Calculated properties

compound, system, functional, remark, "defect-induced ΔE_B(Ga 2p) (initial state, one atom 3.5 Å from the defect center, lower of 2 distinct values there) [eV]", "mean initial-state Ga 2p core-electron binding energy shift (ΔCEBE) induced by the defect on 2 atoms lying 3.5 Å from its centre, the higher in value of 2 classes at that radius [eV]", "initial-state N 1s BE with the defect minus that without it, for one atom 3.6 Å from the defect center [eV]"
Al2O3 on (0001)-oriented GaN, "Ga vacancy (charge +3; 6.1 Å into the GaN from the interface at the Ga face (0001) of GaN; nearest its centre are N at 0.7 Å, N at 1.6 Å and N at 1.7 Å) in a stack", PBEsol on HSE06 geometries, atoms' shifts narrowly missed their lab check; one small model of the interface; the glass has partly ordered; atoms move off their sites, 1.69, 1.77, 1.39